PoAl2S4 [I4/m] / optB88-vdW (remark: doubtful) / m_e*: 1.30 mₑ
STaTi [No. 129] / r2SCAN+D3(BJ) / density of electronic states g(E) within roughly 0.4 eV on either side of the Fermi level: 0.501 states/eV per atom / ω_max(Γ) of the simulation cell: 366.0 cm^-1
Bi₄MgO₈ [No. 2] / PET-OMAD-S+D3(BJ) (machine-learned potential) / min. optical phonon freq. at Γ (imag. as negative): 51.90 cm^-1
CrMn2Pd [Fm-3m] / MACE-MPA-0 (machine-learned potential) (remark: doubtful: the cell is unstable against strain in DFT) / compression modulus: 135 GPa